Crystal, System, Theory, Remark, "Average initial-state In 1s binding energy shift of the 4 atoms coordinated by 4 O, relative to the average over all In atoms [eV]", "Average initial-state In 1s binding energy shift of the 21 atoms coordinated by 5 O, relative to the average over all In atoms [eV]", "Average initial-state In 1s binding energy shift of the 23 atoms coordinated by 6 O, relative to the average over all In atoms [eV]"
amorphous In-Zn oxide (In:Zn = 2:1), "48 In atoms, defect-free, quenched sample 7", r²SCAN, not checked against measurements; a learned potential made the glass, 0.33, -0.03, -0.03